Computed values

Within r2SCAN + SOC, conduction electrons in palladium diantimonide (PdSb$_{2}$) [Pa$\bar{3}$] (remark: The undoped crystal's own electrons and holes change the coefficient by 10 μV/K or more up to 10²¹ per cm³ at 300 K, up to 10²¹ at 600 K and up to 10²¹ at 900 K, and the second set's often at heavier doping and lower temperature too. Those values, of which some even have their sign reversed, hang on the overlap, and on giving electrons and holes the same relaxation time. HSE06 gives these bands no gap) is found to have a 900 K Seebeck coefficient when doped to 1e+18 carriers per cubic centimeter of 25 μV/K, a 900 K Seebeck coefficient when doped to 1e+19 carriers per cubic centimeter of 25 μV/K, a 900 K Seebeck coefficient when doped to 1e+20 carriers per cubic centimeter of 24 μV/K and a 900 K Seebeck coefficient when doped to 1e+21 carriers per cubic centimeter of 5 μV/K. Within r2SCAN + SOC, conduction electrons in AuAsTe [Pca2$_{1}$] (remark: The undoped crystal's own electrons and holes change the coefficient by 10 μV/K or more up to 10¹⁸ per cm³ at 600 K and up to 10¹⁹ at 900 K, and the second set's often at heavier doping and lower temperature too. Those values hang on the gap, and on giving electrons and holes the same relaxation time. r2SCAN usually makes a gap too narrow. HSE06 gives these bands a gap of 0.72 eV) is found to have a 300 K Seebeck coefficient when doped to 1e+18 carriers per cubic centimeter of -426 μV/K, a 300 K Seebeck coefficient when doped to 1e+19 carriers per cubic centimeter of -234 μV/K, a 300 K Seebeck coefficient when doped to 1e+20 carriers per cubic centimeter of -82 μV/K and a 300 K Seebeck coefficient when doped to 1e+21 carriers per cubic centimeter of -50 μV/K. Within r2SCAN + SOC, hole transport in half-Heusler ScPtSb (remark: The undoped crystal's own electrons and holes change the coefficient by 10 μV/K or more up to 10¹⁸ per cm³ at 600 K and up to 10¹⁹ at 900 K, and the second set's often at heavier doping and lower temperature too. Those values hang on the gap, and on giving electrons and holes the same relaxation time. HSE06 gives these bands a gap of 0.79 eV) is found to have a maximum PF/τ at 300 K of 5.3 ×10¹⁰ W/(m K² s), a maximum PF/τ at 600 K of 15 ×10¹⁰ W/(m K² s) and a maximum PF/τ at 900 K of 30 ×10¹⁰ W/(m K² s). Within r2SCAN + SOC, holes in ZnGa3ON3 [P1] is found to have a 900 K Seebeck coefficient when doped to 1e+18 carriers per cubic centimeter of 784 μV/K, a 900 K Seebeck coefficient when doped to 1e+19 carriers per cubic centimeter of 585 μV/K, a 900 K Seebeck coefficient when doped to 1e+20 carriers per cubic centimeter of 388 μV/K and a 900 K Seebeck coefficient when doped to 1e+21 carriers per cubic centimeter of 202 μV/K.